K2Ni3F8 in C2/m was studied in r2SCAN+U, where its net moment equals 0.5 μB/atom.